Computed values

According to HSE06+D3(BJ), a sheet of TaFeTe2 [P3m1] (2 layers) (remark: doubtful: the cells may be in different spin or electronic states, so their differences needn't come from the stated change) has a total magnetic moment per atom of 0.27 μB per atom. According to BLYP, a (100) surface slab of Fe10Si (around 10 Å in thickness) has a total magnetic moment per atom of 2.07 μB per atom. According to r2SCAN, the orthorhombic CrRh5 (010) surface [Cmmm] (5.6 Å thick) (remark: doubtful) has a total magnetic moment per atom of 0.19 μB per atom. When Mn4N (Pm-3m) is measured, the saturation moment per atom is 0.24 μB (0 K, magnetization). At the PBEsol level, epsilon-Mn4N (remark: doubtful) shows a total magnetic moment per atom of 0.31 μB per atom. According to r2SCAN, monoclinic TiNb5Co8Ag2 [P2/m] has a total magnetic moment per atom of 0.46 μB per atom. According to r2SCAN, cubic Rb2CoF6 [Fm-3m] has a total magnetic moment per atom of 0.56 μB per atom. At the PBEsol level, the rhombohedral FrCrSe2 (11-20) surface [R-3m] (5.8 Å thick) shows a total magnetic moment per atom of 0.75 μB per atom. At the vdW-DF2 level, the (110) surface of VMnFeAl [F-43m] (8.0 Å film) (remark: doubtful) shows a total magnetic moment per atom of 0.56 μB per atom.